We ran r2SCAN+rVV10 on CmPS₃ [P2₁2₁2₁, no. 19] and found that its volume is 21 Å³ per atom.
We ran r2SCAN+rVV10 on Pd₅Te₃ [C2, no. 5] and found that its volume is 21 Å³ per atom.
When Hf₂Ni₃As₃ [Pnma, no. 62] (treated as non-magnetic) is calculated with r2SCAN+rVV10, the volume is 15 Å³ per atom.
We ran DFT (r2SCAN) on SrMg₂O₃ [Cmc2₁, no. 36] and found that its volume is 14 Å³ per atom.